{"formula": "Si: the Si(001) surface with 1 N and 3 H added, structure 941d96", "xc": "PBEsol", "energy from the start [eV]": -1.65}
{"formula": "polar o-phase HfO₂ with 2 extra Si, 2 extra H and 2 missing Hf (model 810632)", "xc": "PBEsol", "energy from the start [eV]": -2.16}